Calculated properties

According to r²SCAN+D3(BJ), Te2O3F2 in No. 2 has an average volume per atom of 14.1 A^3/atom. According to PBEsol, Ni5PdTe6Se2 in No. 160 has an average volume per atom of 20.5 A^3/atom. According to SevenNet-l3i5 (machine-learned potential), Co2Ir in No. 187 (remark: not the ground state) has an average volume per atom of 12.3 A^3/atom. According to r2SCAN, PtNiCo2W2Ti2 in No. 65 has an average volume per atom of 13.5 A^3/atom. According to r2SCAN, Mo2V3Hf2 in No. 12 has an average volume per atom of 16.1 A^3/atom. According to PBEsol, ZnPtHf in No. 63 has an average volume per atom of 16.7 A^3/atom. At the r2SCAN level, ZrAgZn2 in Fm-3m shows an average volume per atom of 16.6 A^3/atom. At the r2SCAN level, Sc3Rh in Pnma shows an average volume per atom of 21.3 A^3/atom. According to r2SCAN, AlTi3O in No. 63 has an average volume per atom of 13.7 A^3/atom. According to r²SCAN+D3(BJ), Zn2MgO3 in No. 164 has an average volume per atom of 9.5 A^3/atom. At the PBEsol level, SrGeH6 in No. 166 shows an average volume per atom of 9.9 A^3/atom. According to r2SCAN, Sr2MoWO6 in C2/m has an average volume per atom of 12.7 A^3/atom.